Computed values

BaYCoMnO5 (space group Pm); DFT-r2SCAN; formation energy: -2.59 eV/atom
Sc0.5In1.5Ge2O7 (space group C2/m), random alloy; DFT-r2SCAN; formation energy: -2.07 eV/atom
Nb0.5Mn0.5B2 (space group P6/mmm), random alloy; DFT-r2SCAN; formation energy: -0.52 eV/atom
V0.25Hf0.75O2 (space group #14), randomly substituted solid solution; DFT-r2SCAN; formation energy: -3.46 eV/atom
tetragonal Y3C4 (space group #128); DFT-r2SCAN; formation energy: -0.47 eV/atom
SrSc0.5Tb1.5S4 (space group Pnma), random alloy; DFT-r2SCAN; formation energy: -2.41 eV/atom
Cu2Hg0.25Co0.75GeS4 (space group #121), randomly substituted solid solution; DFT-r2SCAN; formation energy: -0.43 eV/atom
Sr0.5Ca0.5SiO3 (space group #2), randomly substituted solid solution; DFT-r2SCAN; formation energy: -3.25 eV/atom
CaFe0.25V0.75O3 (space group #62), randomly substituted solid solution; r2SCAN+U; formation energy: -2.81 eV/atom
TiTe0.476Se1.524 (space group P-3m1), random alloy; r2SCAN+rVV10; formation energy: -1.18 eV/atom
In0.2Sc1.8Ge2O7 (space group #12), randomly substituted solid solution; DFT-r2SCAN; formation energy: -2.67 eV/atom
Au3In0.5Sc0.5 (space group Pmmn), random alloy; DFT-r2SCAN; formation energy: -0.41 eV/atom
triclinic MnAl2(PO4)2(OH)2·8H2O (space group #2); r2SCAN+U; formation energy: -1.70 eV/atom
orthorhombic BeSiAsP (space group #24); DFT-r2SCAN; formation energy: -0.37 eV/atom
monoclinic NaCrP2Se6 (space group #5); r2SCAN+rVV10; formation energy: -0.56 eV/atom
hexagonal TiAl3C3 (space group #194); DFT-r2SCAN; formation energy: -0.37 eV/atom
V3.75Ta1.25Ge3 (space group #140), randomly substituted solid solution; DFT-r2SCAN; formation energy: -0.39 eV/atom
GaBi (space group P4/nmm); r2SCAN+rVV10; formation energy: 0.13 eV/atom
Ga0.5Mn0.5Pd2 (space group #62), randomly substituted solid solution; DFT-r2SCAN; formation energy: -0.53 eV/atom
monoclinic KLiPbO2 (space group #12); r2SCAN+rVV10; formation energy: -1.59 eV/atom
rhombohedral InGeTe3 (space group #148); r2SCAN+rVV10; formation energy: -0.27 eV/atom
CuMo0.625W0.375O4 (space group #2), randomly substituted solid solution; DFT-r2SCAN; formation energy: -1.70 eV/atom
tetragonal LiY(BH4)4 (space group #111); r2SCAN+rVV10; formation energy: -0.33 eV/atom
Ho2FeC4 (space group Ibam); DFT-r2SCAN; formation energy: -0.38 eV/atom
chalcopyrite CuAlS2 (space group I-42d); DFT-r2SCAN; formation energy: -0.97 eV/atom
Y0.1La0.9NbO4 (space group #15), randomly substituted solid solution; DFT-r2SCAN; formation energy: -3.42 eV/atom
DyRu0.5Co0.5Si (space group #62), randomly substituted solid solution; DFT-r2SCAN; formation energy: -0.79 eV/atom
orthorhombic ordered ZrI1.5Br0.5 (space group #31); r2SCAN+rVV10; formation energy: -1.15 eV/atom
monoclinic La5Nb2O12 (space group #12); DFT-r2SCAN; formation energy: -3.52 eV/atom
RbH2I (space group Pmmn); r2SCAN+rVV10; formation energy: -0.83 eV/atom
Mo0.75Nb2.25B2 (space group #127), randomly substituted solid solution; DFT-r2SCAN; formation energy: -0.66 eV/atom
PdSn0.75Si0.25 (space group #62), randomly substituted solid solution; DFT-r2SCAN; formation energy: -0.47 eV/atom